[BLYP] monoclinic CsAuSe3(001) slab [C2/c, #15], 10.6 Å thin film: electron affinity = 2.85 eV
[PET-OMat-S (machine-learned potential)] tetragonal VPd5Au2(100) slab [I4/mmm, #139], 9.8 Å thin film: surface energy = 1.47 J/m2